{"compound": "Ba2SrAlO", "space_group": "P4/mmm, no. 123", "method": "MACE-MPA-0 (machine-learned potential)", "shear modulus (Hill average) [GPa]": 23.88, "Young's modulus (Hill average) [GPa]": 58.42, "highest zone-centre vibration of the computed cell [cm⁻¹]": 205.3, "Poisson's ratio (Hill average)": 0.223, "longitudinal speed of sound in a polycrystal [km/s]": 3.952, "transverse speed of sound in a polycrystal [km/s]": 2.359}
{"compound": "Sc4Zn3Al", "space_group": "R-3m", "system": "(11-20) surface, 4.7 Å film", "method": "PET-OMAD-S (machine-learned potential)", "surface energy [J/m2]": 1.36}
{"compound": "ZrSnS4", "space_group": "C2/m", "system": "sheet, 2 layers", "method": "rVV10", "ionization potential [eV]": 6.77}
{"compound": "BaRuIrAs2", "system": "(100)-oriented slab, around 8 angstroms thick, outermost ruthenium swapped out for cobalt", "method": "HSEsol", "calculated band gap [eV]": 0.00}